Calculated properties

We ran HSE06 on r²SCAN geometries on an O atom (bonded to 2 In, 1 Ga and 1 Zn; 3.92 Å from the defect) at interstitial H (charge +1; as a hydroxyl; nearest metals Zn at 2.4 Å, Zn at 2.5 Å, Ga at 2.6 Å, In at 2.8 Å and Zn at 2.8 Å) in non-crystalline InGaZnO$_4$ formed by cooling at 270 kelvin per picosecond (remark: such values missed their lab check; a learned potential made the glass; includes a lasting rearrangement of the glass) and found that its quadrupole coupling C_Q of ¹⁷O is 3.24 MHz.